## rock salt titanium(IV) carbide, +2% uniaxial strain along [111]
TM results
density of states within about 0.2 eV of the Fermi level: 0.148 states/eV per atom
energy relative to the unstrained cell: 4.847 meV/atom
uniaxial stress, positive in tension: 8.414 GPa

## BaZnCu [P-6m2], on the lattice of BaAuCu
HSE06 results
density of states within about 0.2 eV of the Fermi level: 0.560 states/eV per atom
mean Fermi velocity: 6.164 10⁵ m/s

## MoVSi2C4 [P3m1, no. 156]
r²SCAN-L results
density of states within about 0.2 eV of the Fermi level: 0.452 states/eV per atom

## ZnCuAgSc [F-43m, no. 216]
r2SCAN results
density of states within about 0.2 eV of the Fermi level: 0.567 states/eV per atom
mean Fermi velocity: 5.458 10⁵ m/s
Drude plasma energy (mean over directions): 5.565 eV
resistivity times mean free path, ρλ (mean over directions): 9.720 10⁻¹⁶ Ω m²

## NiIr2Sc3 [Cmmm, no. 65]
HSE06 results
density of states within about 0.2 eV of the Fermi level: 0.365 states/eV per atom

## Sr6AsN [C2/m, no. 12]
r2SCAN results
density of states within about 0.2 eV of the Fermi level: 0.752 states/eV per atom

## Al2CuAg [Pmm2, no. 25]
WC results
density of states within about 0.2 eV of the Fermi level: 0.215 states/eV per atom
mean Fermi velocity: 7.821 10⁵ m/s

## Al5N2Sb3 [Imm2, no. 44]
PBEsol+D3(BJ) results
density of states within about 0.2 eV of the Fermi level: 0.199 states/eV per atom

## Nb2Ta2AsSb3 [Pmm2, no. 25]
MGGAC results
density of states within about 0.2 eV of the Fermi level: 0.207 states/eV per atom

## Ta6CSb [R-3]
optB88-vdW results
density of states within about 0.2 eV of the Fermi level: 0.743 states/eV per atom

## GaCuMo2 [Pmmm, no. 47], on the lattice of V2CuGa
r2SCAN results
density of states within about 0.2 eV of the Fermi level: 0.449 states/eV per atom
mean Fermi velocity: 6.192 10⁵ m/s
Drude plasma energy (mean over directions): 6.551 eV
resistivity times mean free path, ρλ (mean over directions): 8.524 10⁻¹⁶ Ω m²

## In2Cu2Ag2TiZr [P-4m2, no. 115]
r2SCAN results
density of states within about 0.2 eV of the Fermi level: 0.442 states/eV per atom